Simulation summary

A sulfur-on-tellurium substitution (S_Te) (3-fold site) in Au1 Ba1 Sc1 Te3 (Cmcm) (1 of 18 replaced) was studied in r²SCAN, where its a equals 4.377 Å, its length of lattice vector b equals 14.85 Å, its c equals 11.24 Å, its average distance from the dopant site to its 3 nearest neighbors equals 2.556 Å and its relative variation of the volume per atom equals -1.065 %.
A bismuth-on-titanium substitution (Bi_Ti) (3-fold site) in Mo2 S7 Te1 Ti2 (P3m1) (1 of 8 replaced) was studied in r2SCAN+D3(BJ), where its substitution energy E_sub equals 4.59 eV.
ordered HfS1.5Se0.5 (Pm) was studied in GLLB-SC, where its directional harmonic mean hole mass ⟨1/mh*⟩⁻¹ equals 0.378 m₀.
A 2D sheet of Mo1 O6 Te1 Zn1 (P21212) (1L nanosheet) was studied in LDA, where its valence band maximum below the vacuum level equals 8.13 eV.
Within PBEsol, the Ba1 Bi2 Mn2(101) surface (I4/mmm) (d_slab = 4.3 Å) (remark: not the ground state) is found to have a γ_surf of 0.63 J/m².
MgLa2Au3Ga4 (P-4m2) was studied in HISS, where its electronic DOS in a window of about ±0.4 eV centered on the Fermi energy equals 0.391 states/eV per atom.
Within optB86b-vdW, a hafnium-on-vanadium substitution (Hf_V) in Cu3Au-type VIr3 (1 of 8 replaced) is found to have an electronic DOS in a window of about ±0.4 eV centered on the Fermi energy of 0.632 states/eV per atom.
Within r²SCAN, a neutral nickel monovacancy (V_Ni) (site 2 of 3) in Fe4 Ni3 (P-1) (28-atom host supercell) is found to have a mean outward relaxation of the nearest neighbours around the defect of -0.017 Å and a maximum host-atom displacement of 0.084 Å.